Computed values

We ran phonons alone in PBEsol, at 300 K on LiPd (P-6m2) and found that its electron mean free path λ (300 K) is 32.5 nm.
When Sc4SnCN2 (P3m1) is calculated with phonons alone in PBEsol, at 300 K, the electron mean free path λ (300 K) is 9.7 nm.
We ran phonons alone in PBEsol, at 300 K on NiAs-type PtBi and found that its electron mean free path λ (300 K) is 9.3 nm.
When KIr2P2 (potassium iridium phosphide) (I4/mmm, no. 139) is calculated with phonons alone in r2SCAN, at 300 K, the electron mean free path λ (300 K) is 12.3 nm.